PBEsol on r2SCAN geometries predicts that the antimony interstitial (Sb_i) in RhSi (Pnma) (remark: not checked against measurements; it pushes an atom of Si off its site) has a heat of solution of Sb from bulk antimony of 3.76 eV.
DFT-HSE06 gives Br on As's site in Al8SbAs7 (F-43m) (an ordered alloy, on the 24g site with 4 Al neighbours at a mean 2.47 Å, with the pure elements as reservoirs) (remark: not checked against measurements) a midgap formation energy of 1.30 eV, a ground-state defect charge for EF − EV = Eg/2 of 2 e, an energy of formation for net charge +2 with the electron chemical potential at the VBM of -0.36 eV and an energy of formation for net charge 0 with the electron chemical potential at the VBM of 1.90 eV.
rev-vdW-DF2 predicts that the reaction H2* + Cl* → HCl* + H* on Si-terminated CoSi2(111) precovered with 9.9 Cl per nm² (1.12 nm² cell) (remark: this method missed its lab check on clean surfaces' barriers; the layer has a lower arrangement that the search missed; the barrier may be too high, as the path starts above the reactants' lowest state; may include a further rebuilding of the surface; it binds differently on the clean surface) has a ΔETS relative to the clean surface (gas-phase reference for both) of 1.82 eV.
LAK on r2SCAN geometries predicts that 4H-SiC (P63mc) with Zn on 6.25% of the Si sites (3.0×10²¹ cm⁻³) (periodic array of neutral dopants, site beside 4 C (hexagonal), at the undoped r2SCAN lattice, site symmetry 3m, no spin-orbit coupling) (remark: not checked against measurements; another form is close in energy, and other methods may prefer it; its carriers are neither clearly free nor bound; the valence band edge is ill-defined) has a calculated band-centre energy of the second-lowest minority-spin gap-state band, referenced to the VBM of 0.54 eV, a calculated bottom of the second-lowest minority-spin impurity band in the gap above the valence band edge of 0.03 eV, a calculated top edge of the second-lowest spin-minority impurity band in the band gap relative to the valence band maximum of 0.92 eV, an occupation fraction of the 2nd-lowest minority-spin gap-state band of 6 %, a localization on Zn of the next-to-lowest minority-spin impurity band in the gap of 20 % and a fraction of the second-lowest minority-spin in-gap impurity band localized on the neighbors of Zn of 57 %.
LAK on r2SCAN geometries gives the O atom (of those within 4 Å) whose 1s level changes most at an O vacancy holding one H (charge +1) in a-In-Ga-O (cation ratio In:Ga = 1:2) (remark: such values missed their lab check; a learned potential made the glass; some sites aren't minima in HSE06; some sites include a lasting rearrangement of the glass) a ¹⁷O C_Q magnitude (mean of 24 sites) of 4.56 MHz, an unsigned ¹⁷O QCC (C_Q), min. over 24 sites of 2.01 MHz, a maximum absolute nuclear quadrupole coupling constant C_Q of oxygen-17 among 24 sites of 6.39 MHz, a 1σ variation over 24 sites in the unsigned ¹⁷O NMR quadrupolar coupling C_Q of 1.19 MHz, a size of the quadrupole coupling C_Q of ¹⁷O, mean over the 6 sites where it's bonded to 3 Ga of 5.18 MHz and an average absolute ¹⁷O quadrupole coupling constant C_Q for the 3 sites where O is bonded to 2 In and 1 Ga of 5.13 MHz.
ωB97M-V/SMD//B3LYP-D4 with 12 explicit outer waters gives the solution-phase equilibrium [GeCl(H2O)2]⁺ ⇄ [GeCl(OH)(H2O)] + H⁺ (solvent: water) (remark: this method missed its lab check; the method's mean absolute error on like measurements is 1.6 log units) a pK_a at 25 °C of 1.3 and a standard Gibbs free energy of reaction at 25 °C of 7.2 kJ/mol.
r2SCAN+rVV10 gives the band of the symmetric C-H stretch of CH2 bonded to two C (one mode per cell) at the reacting site after the step O-H* + Si(nPr)Cl3 → O-Si(nPr)Cl2* + HCl on hydroxylated (0001) surface of α-Al2O3 at a bridging OH coverage of 15.3 nm⁻² (1.4 nm² cell) (remark: the product may have lower forms) a mean bond length ⟨r⟩ of the stretching bonds of 1.095 Å and a Cartesian interatomic force constant along the bond of 29.2 eV/Å².
BEEF-vdW on rev-vdW-DF2 geometries predicts that an ordered monolayer of the sulfonic acid C4H10O3S (R-SO3H → RSO3* + ½ H2, R = butyl) on bare (111)-oriented nickel surface (3.21 molecules per nm², 1 per cell) (remark: this kind of calculation missed its lab check; such changes were mostly too negative) has a coating-induced work function change of 0.09 eV.